| formula | symmetry | functional | result |
|---|---|---|---|
| RhZn$_{2}$Ga | P6$_{3}$/mmc, no. 194 | r2SCAN | absorptive part of the interband relative permittivity at 0.5 eV 50; absorptive part of the interband relative permittivity at 0.75 eV 38; absorptive part of the interband relative permittivity at 1 eV 19; absorptive part of the interband relative permittivity at 1.25 eV 11; absorptive part of the interband relative permittivity at 1.5 eV 9.3; absorptive part of the interband relative permittivity at 2 eV 9.7 |
| Ba$_{2}$Cu$_{5}$F$_{14}$ | C2/c, no. 15 | r2SCAN+U | number of electrons in occupied 5p states per Ba atom 6.0; band center ε_5p − E$_{VBM}$ of occupied Ba states -9.63 eV; number of electrons in occupied 3d states per Cu atom 9.1; band center ε_3d − E$_{VBM}$ of occupied Cu states -2.83 eV; number of electrons in occupied 2p states per F atom 5.7; band center ε_2p − E$_{VBM}$ of occupied F states -2.88 eV |